DFT results

| formula | space group | method | result | expt. |
|---|---|---|---|---|
| Zn₂InTaN₄ | Pmn2₁ | r2SCAN shifted to the HSE06 gap | refractive index at long wavelengths 2.40; electronic permittivity 5.76; refractive index at 589 nm 2.49; birefringence at long wavelengths 0.053; birefringence at 589 nm 0.066; Abbe number 21 | - |
| C₉H₁₃N₅O₅ | P2₁ | r2SCAN+rVV10 shifted to the HSE06 gap | refractive index at long wavelengths 1.72; electronic permittivity 2.96; refractive index at 589 nm 1.77; birefringence at long wavelengths 0.359; birefringence at 589 nm 0.431; Abbe number 20 | - |
| KAgPaTe3 | Cmcm | r2SCAN+rVV10 shifted to the HSE06 gap | refractive index at long wavelengths 2.57; electronic permittivity 6.62; refractive index at 589 nm 2.83; birefringence at long wavelengths 0.189; birefringence at 589 nm 0.299; onset of direct absorption at 1 per μm 2.13 eV | - |
| C₁₁H₁₆N₆O₆ | P1̄ | r2SCAN+rVV10 shifted to the HSE06 gap | refractive index at long wavelengths 1.72; electronic permittivity 2.95; refractive index at 589 nm 1.76; birefringence at long wavelengths 0.397; birefringence at 589 nm 0.442; Abbe number 26 | - |
| NaCu₃TiSe₄ | P4̄3m | r2SCAN shifted to the HSE06 gap | refractive index at long wavelengths 2.51; electronic permittivity 6.30; refractive index at 589 nm 2.77; onset of direct absorption at 1 per μm 2.86 eV; computed onset above band gap 0.48 eV; onset of direct absorption at 10 per μm 2.95 eV | - |
| Rb₂CoPdCl₆ | R3̄m | r2SCAN+U shifted to the HSE06 gap | refractive index at long wavelengths 2.00; electronic permittivity 3.98; refractive index at 589 nm 2.13; onset of direct absorption at 1 per μm 2.86 eV; computed onset above band gap 1.19 eV; onset of direct absorption at 10 per μm 3.22 eV | - |
| hexagonal Pm₂O₃ | - | r2SCAN shifted to the HSE06 gap | refractive index at long wavelengths 2.02; electronic permittivity 4.08; refractive index at 589 nm 2.06; birefringence at long wavelengths 0.033; birefringence at 589 nm 0.033; Abbe number 41 | - |
| BiCd₂O₂(PO₄) | Cmc2₁ | r2SCAN shifted to the HSE06 gap | refractive index at long wavelengths 1.95; electronic permittivity 3.80; refractive index at 589 nm 1.99; birefringence at long wavelengths 0.071; birefringence at 589 nm 0.080; Abbe number 32 | - |
| SrCa₂AsCl₃ | P4/mmm | r2SCAN+rVV10 shifted to the HSE06 gap | refractive index at long wavelengths 2.02; electronic permittivity 4.10; refractive index at 589 nm 2.18; birefringence at long wavelengths 0.033; birefringence at 589 nm 0.073; onset of direct absorption at 1 per μm 2.40 eV | - |
| In₄SiS₄ | Cc | r2SCAN+rVV10 shifted to the HSE06 gap | refractive index at long wavelengths 3.34; electronic permittivity 11.2; refractive index at 589 nm 3.58; birefringence at long wavelengths 0.485; birefringence at 589 nm 0.748; onset of direct absorption at 1 per μm 1.30 eV | - |
| scheelite-type NaLaMo₂O₈ | I4̄ | r2SCAN shifted to the HSE06 gap | refractive index at long wavelengths 2.05; electronic permittivity 4.21; refractive index at 589 nm 2.10; birefringence at long wavelengths 0.050; birefringence at 589 nm 0.055; Abbe number 28 | NaLaMo2O8 (I41/a): refractive index = 1.97 (single crystal, approximate, 1-10% Nd-doped laser crystal) |
| RbHgTlTe | F-43m | r2SCAN+rVV10 shifted to the HSE06 gap | refractive index at long wavelengths 3.17; electronic permittivity 10.1; refractive index at 589 nm 4.36; onset of direct absorption at 1 per μm 1.74 eV; computed onset above band gap 0.00 eV; onset of direct absorption at 10 per μm 1.89 eV | - |
| CH₇NO | Pbca | r2SCAN+rVV10 shifted to the HSE06 gap | refractive index at long wavelengths 1.49; electronic permittivity 2.22; refractive index at 589 nm 1.50; birefringence at long wavelengths 0.019; birefringence at 589 nm 0.019; Abbe number 77 | - |
| Ca₃Si₂As₄ | P2₁/c | r2SCAN shifted to the HSE06 gap | refractive index at long wavelengths 3.03; electronic permittivity 9.20; refractive index at 589 nm 3.66; birefringence at long wavelengths 0.178; birefringence at 589 nm 0.340; onset of direct absorption at 1 per μm 2.03 eV | - |
| Cs₆VCl₈ | Fm3̄m | r2SCAN+U+rVV10 shifted to the HSE06 gap | refractive index at long wavelengths 1.57; electronic permittivity 2.47; refractive index at 589 nm 1.59; Abbe number 45; onset of direct absorption at 1 per μm 5.65 eV; computed onset above band gap 2.48 eV | - |
| Na₂MgThS₄ | P2/m | r2SCAN shifted to the HSE06 gap | refractive index at long wavelengths 2.21; electronic permittivity 4.87; refractive index at 589 nm 2.31; birefringence at long wavelengths 0.111; birefringence at 589 nm 0.133; Abbe number 16 | - |
| Cs2AgH3 | C2/c | r2SCAN shifted to the HSE06 gap | refractive index at long wavelengths 1.82; electronic permittivity 3.32; refractive index at 589 nm 1.90; birefringence at long wavelengths 0.044; birefringence at 589 nm 0.050; Abbe number 13 | - |
| Na₂NiRh₂Se₆ | C2/m | r2SCAN shifted to the HSE06 gap | refractive index at long wavelengths 3.73; electronic permittivity 13.9; refractive index at 589 nm 3.06; birefringence at long wavelengths 1.037; birefringence at 589 nm 0.910; onset of direct absorption at 1 per μm 1.12 eV | - |
| CsAlPH | P63mc | r2SCAN shifted to the HSE06 gap | refractive index at long wavelengths 2.27; electronic permittivity 5.13; refractive index at 589 nm 2.41; birefringence at long wavelengths 0.147; birefringence at 589 nm 0.186; Abbe number 11 | - |
| BaAu₂SiSe₄ | I222 | r2SCAN+rVV10 shifted to the HSE06 gap | refractive index at long wavelengths 2.66; electronic permittivity 7.06; refractive index at 589 nm 2.91; birefringence at long wavelengths 0.193; birefringence at 589 nm 0.248; onset of direct absorption at 1 per μm 2.51 eV | - |
| LiTlHfF₆ | P3̄1c | r2SCAN shifted to the HSE06 gap | refractive index at long wavelengths 1.55; electronic permittivity 2.40; refractive index at 589 nm 1.56; birefringence at long wavelengths 0.002; birefringence at 589 nm 0.002; Abbe number 49 | - |
| OsBe₃ | I4/mmm | r2SCAN shifted to the HSE06 gap | refractive index at long wavelengths 4.03; electronic permittivity 16.2; refractive index at 589 nm 5.18; birefringence at long wavelengths 0.378; birefringence at 589 nm 1.233; onset of direct absorption at 1 per μm 1.84 eV | - |
| C₁₆H₂₈N₂O₅ | P1 | r2SCAN+rVV10 shifted to the HSE06 gap | refractive index at long wavelengths 1.60; electronic permittivity 2.58; refractive index at 589 nm 1.62; birefringence at long wavelengths 0.075; birefringence at 589 nm 0.084; Abbe number 47 | - |
| UOI₃ | C2/m | r2SCAN+rVV10 shifted to the HSE06 gap | refractive index at long wavelengths 2.51; electronic permittivity 6.29; refractive index at 589 nm 2.99; birefringence at long wavelengths 0.332; birefringence at 589 nm 0.592; onset of direct absorption at 1 per μm 1.47 eV | - |